Simulation summary

crystal	space group	system	method	remark	result
polar orthorhombic ZrO2 (Pca2₁) with N on 3.12% of anion sites, charge-compensated by vacancies on 1.56% of O sites	-	clamped to the polar phase's (001) plane at 0% biaxial strain, in its own lowest orientation, Zr32O61N2 cell	HSE06 on r2SCAN+rVV10 geometries	not checked against measurements	highest filled level relative to the polar Pca21 film's (aligned at the anions) 0.00 eV; lowest empty level relative to the polar Pca21 film's (aligned at the anions) 0.00 eV
transfer of the acac ligand from Ir(acac)* to O*, forming Ir* and CH3C(O)2CHC(CH3)O* on iridium (100)	-	acac: acetylacetonate	rev-vdW-DF2	this method missed its lab check	activation barrier from the separately adsorbed reactants 1.66 eV
amorphous SiO2 with 4.1 OH per nm²	-	band of the antisymmetric Si-C stretch of CH3 bonded to Si (mixed with the skeletal bend at Si bonded to two C and two O; rock of CH3 bonded to Si; one mode per cell) at the reacting site after the step O-H* + SiMe3(OEt) → O-SiMe2(OEt)* + CH4, 1.5 nm² cell	rev-vdW-DF2	such values missed their lab check in r2SCAN+rVV10; one small patch, and a learned potential made the glass; the product may have lower forms	harmonic wavenumber 802 cm-1
Ca at the Σ7 [-111] symmetric tilt boundary with a (321) boundary plane in bcc Mo	-	substituting for Mo 2.0 Å from the boundary plane, one solute atom per 0.93 nm²	r²SCAN	this method missed its lab check	segregation energy from a substitutional site in bulk Mo (negative if bound) -0.38 eV
clean ZnO(10-10) surface (wurtzite, B4)	-	reaction AlMe3 → AlMe2* + Me* (dissociative adsorption), 1.34 nm² cell	transition-state theory on ωB97M-V//r2SCAN+rVV10	r2SCAN+rVV10 missed its lab check on barriers	log10 of the rate constant of crossing the barrier in s⁻¹ (from the adsorbed state, 100 °C) -6.0; log10 of the rate constant of crossing the barrier in s⁻¹ (from the adsorbed state, 200 °C) -1.9; log10 of the rate constant of crossing the barrier in s⁻¹ (from the adsorbed state, 300 °C) 0.7; log10 of the rate constant of crossing the barrier in s⁻¹ (from the adsorbed state, 400 °C) 2.6
coordination of the C2H3O2⁻ anion to [Ga(C2H3O2)2(H2O)4]⁺ in water to yield neutral [Ga(C2H3O2)3(H2O)3] and release one H2O	-	ligand, in any protonation state: acetate	PBE0-D3(BJ)/SMD//B3LYP-D4 with 12 explicit outer waters	the same calculation in ωB97M-V/SMD missed its lab check; the method's mean absolute error on like measurements is 3.3 log units	log10 of the binding constant at 25 °C 3.4
surface reaction SiHCH3_ads → CH3_ads + SiH_ads on Mo5Si3(110), Si termination	-	-	rev-vdW-DF2	this method missed its lab check	activation barrier from the adsorbed reactant 1.53 eV
fluorinated rutile SnO2(110) surface with F coverage of 9.3 nm⁻²	-	ligand transfer F* + HCl → Cl* + HF, which hands Cl to a top Sn atom (originally bonded to 5 O and 1 F), 1.29 nm² cell	transition-state theory on r2SCAN+rVV10	this method missed its lab check on barriers; sensitive to the slab's thickness	log10 of the rate of crossing the barrier in s⁻¹ (from the gas at 1 Torr, per free site, 150 °C) -3.9; log10 of the rate of crossing the barrier in s⁻¹ (from the gas at 1 Torr, per free site, 250 °C) -2.7; log10 of the rate of crossing the barrier in s⁻¹ (from the gas at 1 Torr, per free site, 350 °C) -1.9; log10 of the rate constant of crossing the barrier in s⁻¹ (from the adsorbed state, 150 °C) 1.6; log10 of the rate constant of crossing the barrier in s⁻¹ (from the adsorbed state, 250 °C) 3.4; log10 of the rate constant of crossing the barrier in s⁻¹ (from the adsorbed state, 350 °C) 4.6
titanium disilicide	Fddd	freestanding 1.07 nm thick membrane with (001) surface orientation, made, with a the shortest axis and c the longest, 5 atomic layers, with 5.1 Cl atoms/nm² adsorbed in an ordered layer on the top face, 300 K, current along [100]	RPBE on rescaled r2SCAN geometries	not checked against measurements	ballistic conductance per width 5.39 G₀/nm; ballistic conductance per cross-sectional area 0.388 ×10¹⁵ S/m²; ratio to the bulk's ballistic conductance per area 0.586; ratio to the bulk's conductivity (at the same constant relaxation time) 0.389
β-Si3N4(0001) with 6.0 NH2 and 6.0 NH per nm²	-	reaction N-Si(SiCl3)Cl2* + NH2 → N-Si(SiCl3)Cl(NH2)* + Cl (ligand's substitution by a radical; following N-H* + Si2Cl6 → N-Si(SiCl3)Cl2* + HCl; the grafted Si is bonded to one NH of the surface; SiCl3 = trichlorosilyl), 1.50 nm² cell	rev-vdW-DF2//r2SCAN+rVV10	not checked against measurements; a state is metallic, and so sensitive to the k-mesh; the surface has already gained unpaired spins	adsorption energy before reaction (negative if bound) -1.62 eV
hydroxylated monoclinic HfO2(001), with 7.6 bridging OH per nm²	-	O atom (bonded to H and O, and to Hf of the surface) of intact adsorbed H2O2, coverage 0.95 per nm²	r2SCAN ΔSCF on r2SCAN+rVV10 geometries	not checked against measurements; less sure, as electrons probably drifted into a level that the hole pulls down	core-level O 1s binding-energy shift (relative to O bonded to H and O in gaseous H2O2) -0.93 eV; final-state (screening) part of the O 1s shift (relative to O bonded to H and O in gaseous H2O2) -2.42 eV
O-substituted GaP (F-43m, 1.56% O occupancy on the P site, 3.9×10²⁰ cm⁻³)	-	periodic array of neutral dopants, at the undoped r2SCAN lattice, no spin-orbit coupling	r²SCAN	not checked against measurements	band velocity relative to the undoped band's (corrected for the array's band folding, conduction band, at the level that one electron per dopant would reach) 0.95; spectral weight kept by the unfolded band (conduction band, at the level that one electron per dopant would reach) 95 %; share of the band on O (conduction band, at the level that one electron per dopant would reach) 0.3 %; share of the band on the replaced atom before doping (conduction band, at the level that one electron per dopant would reach) 0.6 %
anatase titanium dioxide	-	Ni at the Ti position (Ni_Ti), charge -2, spin 1, about D2d symmetry, nucleus: O with 2 Ti at 1.83 to 1.91 Å and 1 Ni at 2.01 Å, 2.01 Å from the atom with the most spin, mean of 4 alike	DD-PBE0 on HSE06 geometries	-	isotropic ¹⁷O hyperfine coupling a -23.7 MHz; axial ¹⁷O hyperfine coupling b (A∥ = a + 2b) -3.22 MHz; quadrupole coupling eQVzz/h of ¹⁷O -1.31 MHz; net spin on the atom (in its Voronoi cell) 0.032 electrons
reaction Al(CH3)2Cl* → Al(CH3)Cl* + CH3* on Al/Ni-terminated NiAl(110) precovered with 3.0 Me-amd per nm²	-	1.64 nm² cell, Me-amd: N,N'-dimethylacetamidinate	harmonic transition-state theory on RPBE//rev-vdW-DF2	may be too fast, as any rise to the separated fragments isn't counted; the reactant is unbound in this method, so this means little	log10 of the forward rate constant in s⁻¹ (200 °C) -19.4; log10 of the forward rate constant in s⁻¹ (300 °C) -14.2; log10 of the forward rate constant in s⁻¹ (400 °C) -10.6
Se-substitutional Pt in freestanding ML InSe	-	-	r2SCAN+rVV10	not checked against measurements	formation energy when neutral (from fcc Pt and solid Se) 2.44 eV
bare (010) β-Ga2O3	-	O atom (bonded to C, and to Ga of the surface; O-C 1.25 Å, O-surface Ga 1.98 Å) of intact adsorbed Mo(CO)6, coverage 0.73 per nm²	HSE06 ΔSCF on r2SCAN+rVV10 geometries	not checked against measurements; the surface is metastable, as it has a lower form	core-level O 1s binding-energy shift (relative to O bonded to C in gaseous hexacarbonylmolybdenum) -1.66 eV